| formula | space group | case | functional | remark | result | observed |
|---|---|---|---|---|---|---|
| ZrTiAg | #129 | - | DFT-r2SCAN | - | formation energy -0.1 eV per atom | - |
| post-perovskite CaRhO3 | - | face: (0 1 0) | DFT-r2SCAN | - | surface energy of the lowest termination of (010) 1.43 J/m²; work function of the lowest termination of (010) 3.59 eV | - |
| α-Si3N4 | P31c | Mn on Si's site | the study of a defect (r2SCAN, against HSE06's band edges) | - | defect's formation energy in mid-gap, under the growth that favours it 1.84 eV | - |
| Ag2SeCl6 | #148 | - | r2SCAN+D4 | - | bulk modulus 18 GPa | - |
| cubic ZrO2 | Fm-3m | - | DFT-r2SCAN | - | electronic permittivity by r2SCAN 5.32 | electronic permittivity = 4.8 (cubic) |
| NiBe3 | #139 | (112)-oriented surface | DFT-r2SCAN | - | adsorption energy of whole H2O in r2SCAN -0.56 eV | - |
| Cd4Zn11CrSe16 | #23 | (011)-oriented surface | DFT-r2SCAN | - | surface energy 0.4 J/m² | - |
| Mg2CoIr5B2 | #127 | (100)-oriented surface | RPBE | - | adsorption energy of S by RPBE -2.38 eV | - |
| Ti2MoCu | P4/mmm | - | DFT-r2SCAN | - | shear modulus 40 GPa; Young's modulus 111 GPa | - |
| PF5 | #194 | - | r2SCAN+rVV10 | - | formation energy -2.8 eV per atom | - |
| CsGdSiS4 | #19 | (001)-oriented surface | DFT-r2SCAN | - | ionization energy 4.0 eV | - |
| PrCoB | #129 | - | r2SCAN+rVV10 | - | density 6.78 g/cm³; energy above competing phases 7 meV/atom; states at Fermi level 0.57 per eV per atom | - |
| Ta4MoAs4 | #87 | (210)-oriented surface | DFT-PBEsol | - | surface energy 1.5 J/m² | - |
| Li2MgZnN2 | P-4m2 | - | DFT-HSE06 | - | formation energy -0.5 eV per atom | - |
| NiFeO(PO4) | #62 | - | a learned potential, on slabs that it relaxed and DFT didn't | - | mean surface energy of the equilibrium shape, from slabs that a learned potential relaxed and DFT didn't 1.26 J/m²; share of the equilibrium shape on its main form of face, from slabs that a learned potential relaxed and DFT didn't 23 %; flatness of the equilibrium shape, from slabs that a learned potential relaxed and DFT didn't 1.44; elongation of the equilibrium shape, from slabs that a learned potential relaxed and DFT didn't 1.04; sphericity of the equilibrium shape, from slabs that a learned potential relaxed and DFT didn't 0.90 | - |
| Co7Pt3 | C2/m | (100) surface | r2SCAN+rVV10 | - | surface energy 2.6 J/m² | - |
| Rb2MoO4 | C2/m | - | r2SCAN+rVV10 | - | bulk modulus 30 GPa | - |
| Mg4SiS6 | #9 | - | r2SCAN+rVV10 | - | density 2.27 g/cm³; energy above competing phases 56 meV/atom; cohesive energy 4.18 eV/atom | - |
| BaMg3Ga | #107 | - | DFT-r2SCAN | - | calculated band gap 0.0 eV | - |
| YZn12 | #139 | - | DFT-r2SCAN | - | energy of the cheapest swap of two unlike atoms 1.81 eV | - |
| Y2MgNi2 | #65 | - | DFT-r2SCAN | - | volume 21 Å³ per atom | - |
| Ag16Cu8PdP7Se32 | #1 | - | DFT-r2SCAN | - | density 5.75 g/cm³; energy above competing phases 34 meV/atom; cohesive energy 3.06 eV/atom; states at Fermi level 0.00 per eV per atom | - |
| AuAsSe | #62 | - | DFT-r2SCAN | - | volume 25 Å³ per atom | - |
| AlB2-type YB2 | - | (21-31)-oriented surface | DFT-r2SCAN | - | surface energy 2.0 J/m² | - |
| Ca2Rh5B4 | #69 | - | DFT-r2SCAN | - | magnetic moment 0.0 μB per atom | - |
| stannite Cu2HgSiTe4 | #121 | (102)-oriented surface | DFT-r2SCAN | on (102), O next to Si, H to Te | barrier to splitting adsorbed H2O in r2SCAN 0.59 eV; transition-state energy for splitting H2O in r2SCAN -0.16 eV; energy of H2O's fragments side by side in r2SCAN -0.99 eV | - |
| Pd16PbSi15 | #8 | - | DFT-r2SCAN | - | bulk modulus 154 GPa | - |
| Ag2BeSnS4 | #82 | - | HSE06+D3 | - | volume 20 Å³ per atom | - |
| YHf15N8 | #44 | - | DFT-r2SCAN | - | density 12.76 g/cm³; energy above competing phases 46 meV/atom; cohesive energy 7.06 eV/atom; states at Fermi level 0.41 per eV per atom | - |
| AgCdInPo3 | #8 | - | r2SCAN+rVV10 | - | density 7.19 g/cm³; cohesive energy 2.59 eV/atom; states at Fermi level 0.01 per eV per atom | - |
| Bi12MnIn3O28 | #1 | - | DFT-r2SCAN | - | volume 14 Å³ per atom | - |
| RbYTe2 | #194 | - | an optimally tuned hybrid (PBE-based) | - | tuned share of exact exchange at short range 41.1 %; spread of the Wannier function that it's tuned on 3.30 Å² | - |